gaseous HfCl3(OCH2CF3)⁻ (doublet, anion of: trichloro(2,2,2-trifluoroethoxo)hafnium) was studied in ωB97X-D3(BJ), where its Hirshfeld spin population on the 2,2,2-trifluoroethoxo ligand equals 0.03.